DFT results

Al2O3 on Al0.25Ga0.75N(0001), Al atom (bonded to 4 O at 1.86 to 2.08 Å; 1.6 Å from the defect's centre; 4.1 Å into the amorphous Al2O3 from the interface at the Ga face (0001) of Al0.25Ga0.75N) at an O vacancy (charge 0; 3.6 Å into the amorphous Al2O3 from the interface at the Ga face (0001) of Al0.25Ga0.75N) in a stack by r2SCAN ΔSCF on HSE06 geometries (remark: atoms' shifts narrowly missed their lab check; one small model of the interface; the glass has partly ordered; the frozen core made Al's shifts 12% off in test molecules; includes this model's interface dipole) → core-level Al 2p binding-energy shift (relative to the mean line inside the Al0.25Ga0.75N without the defect) 0.37 eV
amorphous Al2O3 on amorphous InGaZn4O7, Al atom (bonded to 5 O at 1.75 to 2.08 Å; bonded to the added O; 2.1 Å into the amorphous Al2O3 from the interface) at interstitial O (charge -2; 0.3 Å into the amorphous Al2O3 from the interface) in a stack by r2SCAN ΔSCF on HSE06 geometries (remark: atoms' shifts narrowly missed their lab check; one small model of the interface; includes a wider rearrangement of the stack; atoms move off their sites; the frozen core made Al's shifts 12% off in test molecules) → core-level Al 2p binding-energy shift (relative to the mean line inside the amorphous Al2O3 without the defect) -0.56 eV
Si3N4 on the polar faces of Al0.25Ga0.75N, Al atom (bonded to 3 N at 1.76 to 1.89 Å; 2.2 Å from the defect's centre; 1.1 Å into the Al0.25Ga0.75N from the interface at the N face (000-1) of Al0.25Ga0.75N) at an N vacancy (charge +1; 3.3 Å into the Al0.25Ga0.75N from the interface at the N face (000-1) of Al0.25Ga0.75N) in a stack by PBEsol ΔSCF on HSE06 geometries (remark: atoms' shifts narrowly missed their lab check; one small model of the interface; the frozen core made Al's shifts 12% off in test molecules) → core-level Al 2p binding-energy shift (relative to the mean line inside the Al0.25Ga0.75N without the defect) 0.88 eV, initial-state part of the Al 2p shift (relative to the mean line inside the Al0.25Ga0.75N without the defect) 1.10 eV, final-state (screening) part of the Al 2p shift (relative to the mean line inside the Al0.25Ga0.75N without the defect) -0.22 eV
amorphous ZrO2 on an amorphous Al2O3 substrate, Al atom (bonded to 3 O at 1.86 to 1.89 Å and 1 Zr at 3.15 Å; 1.7 Å from the defect's centre; 1.6 Å into the amorphous Al2O3 from the interface) at an O vacancy (charge 0; 0.1 Å into the amorphous Al2O3 from the interface) in a stack by HSE06 ΔSCF (remark: atoms' shifts narrowly missed their lab check; one small model of the interface; the frozen core made Al's shifts 12% off in test molecules) → core-level Al 2p binding-energy shift (relative to the mean line inside the amorphous Al2O3 without the defect) -1.13 eV
rhombohedral LaAlO3 (R-3c), Sb on Al's site, charge +2, atom: Al with 6 O at 1.87 to 1.93 Å, 3.8 Å from the defect by PBEsol ΔSCF on r2SCAN geometries (remark: such values missed their lab check, which had only other elements) → core-level Al 2p binding-energy shift (relative to the perfect crystal) 0.30 eV
Al0.25Ga0.75N/GaN(0001) with the Al0.25Ga0.75N coherently strained to the substrate, Al atom (bonded to 3 N at 1.81 Å; 2.4 Å from the defect's centre; 6.0 Å into the Al0.25Ga0.75N from the interface at the N face (000-1) of GaN) at an N vacancy (charge +3; 6.1 Å into the Al0.25Ga0.75N from the interface at the Ga face (0001) of GaN) in a stack by PBEsol ΔSCF on HSE06 geometries (remark: atoms' shifts narrowly missed their lab check; one small model of the interface; the alloy is an ordered stand-in; a final state kept from drawing electrons into an empty level; the frozen core made Al's shifts 12% off in test molecules) → core-level Al 2p binding-energy shift (relative to the same atom without the defect) 1.61 eV, initial-state part of the Al 2p shift (relative to the same atom without the defect) 1.70 eV, final-state (screening) part of the Al 2p shift (relative to the same atom without the defect) -0.09 eV
zinc-blende AlAs (F-43m), Sn on Al's site, charge +1, atom: Al with 4 As at 2.45 to 2.47 Å, 4.1 Å from the defect by PBEsol ΔSCF on r2SCAN geometries (remark: such values missed their lab check, which had only other elements; one k-point can split like atoms by about 0.3 eV) → core-level Al 2p binding-energy shift (relative to the perfect crystal) 0.30 eV
Al2O3-on-silicon system with (001) substrate orientation, Al atom (bonded to 5 O at 1.79 to 2.05 Å; 2.1 Å from the defect's centre; 2.0 Å into the amorphous Al2O3 from the interface) at an O vacancy (charge +2; 2.8 Å into the amorphous Al2O3 from the interface) in a stack by PBEsol ΔSCF on HSE06 geometries (remark: atoms' shifts narrowly missed their lab check; one small model of the interface; includes a wider rearrangement of the stack; a final state kept from drawing electrons into an empty level; the frozen core made Al's shifts 12% off in test molecules) → core-level Al 2p binding-energy shift (relative to the mean line inside the amorphous Al2O3 without the defect) 0.83 eV, initial-state part of the Al 2p shift (relative to the mean line inside the amorphous Al2O3 without the defect) 1.24 eV, final-state (screening) part of the Al 2p shift (relative to the mean line inside the amorphous Al2O3 without the defect) -0.41 eV
β-Ga2O3 (C2/m), Al on Ga's site next to Hf on Ga's site, charge +1, on the Ga site with 6 O at 1.94 to 2.07 Å, atom: Al with 6 O at 1.86 to 2.04 Å, part of the defect by r2SCAN ΔSCF (remark: such values missed their lab check, which had only other elements) → core-level Al 2p binding-energy shift (relative to Al on Ga's site at charge 0) 0.48 eV, initial-state part of the Al 2p shift (relative to Al on Ga's site at charge 0) 0.48 eV, final-state (screening) part of the Al 2p shift (relative to Al on Ga's site at charge 0) 0.00 eV
Al2O3 on 4H-SiC(0001), Al atom (bonded to 3 O at 1.81 to 1.90 Å, 1 C at 2.01 Å and 1 F at 2.15 Å; bonded to the added F; 1.0 Å into the amorphous Al2O3 from the interface at the C face (000-1) of 4H-SiC) at a C dangling bond (backed by three Si) with added F (charge 0; 0.4 Å into the 4H-SiC from the interface at the C face (000-1) of 4H-SiC) in a stack by r2SCAN ΔSCF on HSE06 geometries (remark: atoms' shifts narrowly missed their lab check; one small model of the interface; includes a wider rearrangement of the stack; the frozen core made Al's shifts 12% off in test molecules) → core-level Al 2p binding-energy shift (relative to the same atom without the defect) 0.31 eV
monoclinic zirconia (P21/c, monoclinic), aluminum–germanium complex (Al_Zr–Ge_Zr), charge -1, atom: Al with 6 O at 1.88 to 2.23 Å, part of the defect by r2SCAN ΔSCF (remark: such values missed their lab check, which had only other elements) → core-level Al 2p binding-energy shift (relative to Al on Zr's site at charge -1) -0.28 eV, initial-state part of the Al 2p shift (relative to Al on Zr's site at charge -1) -0.31 eV, final-state (screening) part of the Al 2p shift (relative to Al on Zr's site at charge -1) 0.03 eV
wurtzite aluminum nitride, sulfur–zinc complex (S_N–Zn_Al), charge 0, atom: Al with 3 N at 1.86 Å and 1 S at 2.23 Å, 2.2 Å from the defect by r2SCAN ΔSCF (remark: such values missed their lab check, which had only other elements) → core-level Al 2p binding-energy shift (relative to the perfect crystal) 0.21 eV, initial-state part of the Al 2p shift (relative to the perfect crystal) 0.31 eV, final-state (screening) part of the Al 2p shift (relative to the perfect crystal) -0.10 eV